Calculated properties

## Lu4Cu4O4SSe3 [P4mm]
r²SCAN results
formation energy: -2.1 eV/atom

## ScSeF [#12], +2.25% biaxial strain in the (001) plane, other dimensions held
HSE06+D3 results
calculated Eg: 2.8 eV

## Ba3NF3 [Pm-3m]
GGA-PBEsol results
formation energy: -2.6 eV/atom

## SbAsV2O8 [#3]
HSE results
calculated smallest direct gap: 3.407 eV